orthorhombic CaV2O10P2 in Fdd2, #43; Boltzmann equation in r2SCAN+U (remark: without scattering by spins); κL,max/κL,min at 600 K from the r²SCAN+U phonon BTE: 1.43; lowest directional κL at 600 K (r2SCAN+U, phonon BTE): 2.01 W/(m·K); r2SCAN+U direction-averaged lattice thermal conductivity κL at 600 K: 2.30 W/(m·K)
Sr3Fe2O5 in Immm; Boltzmann equation in r2SCAN+U (remark: without scattering by spins); κL,max/κL,min at 600 K from the r²SCAN+U phonon BTE: 1.56; lowest directional κL at 600 K (r2SCAN+U, phonon BTE): 2.26 W/(m·K); r2SCAN+U direction-averaged lattice thermal conductivity κL at 600 K: 2.88 W/(m·K)